Calculations on the reaction Mg-O-H* + ZnEt2 → Mg-O-ZnEt* + C2H6 (next cycle's ligand exchange; following O-H* + MgCp2 → O-Mg(C5H5)* + CpH and then O-Mg(C5H5)* + H2O → O-Mg(OH)* + CpH; the grafted Mg is bonded to two O and one OH of the surface) on OH-terminated α-cristobalite SiO$_2$(101) with 4.9 OH nm⁻² as single silanols (simulation cell of area 1.63 nm²) with HSE06-D3(BJ)//r2SCAN+rVV10 (remark: other bonds change too; the starting surface has a lower form) yield a calculated gap of the thin slab with its surface states (at the transition state) of 4.87 eV, a calculated gap of the thin slab with its surface states (after the step, with any gaseous product gone) of 5.26 eV, a highest occupied level of the slab (after the step, with any gaseous product gone, relative to vacuum) of -6.55 eV and a lowest unoccupied level of the slab (after the step, with any gaseous product gone, relative to vacuum) of -1.28 eV.
With HSE06-D3(BJ)//r2SCAN+rVV10, we obtain for the reaction Si-H* + InCp → Si-In* + CpH (ligand exchange on a hydrogen-ended surface) on Si(100)-(2×1):H (one H per dimer atom) (simulation cell of area 1.18 nm²) (remark: its k-points omit Γ, so the gap may be too wide) a calculated gap of the thin slab with its surface states (before the step) of 2.12 eV, a highest occupied level of the slab (before the step, relative to vacuum) of -5.50 eV, a lowest unoccupied level of the slab (before the step, relative to vacuum) of -3.38 eV, a calculated gap of the thin slab with its surface states (at the transition state) of 1.56 eV, a calculated gap of the thin slab with its surface states (after the step, with any gaseous product gone) of 1.84 eV and a highest occupied level of the slab (after the step, with any gaseous product gone, relative to vacuum) of -4.94 eV.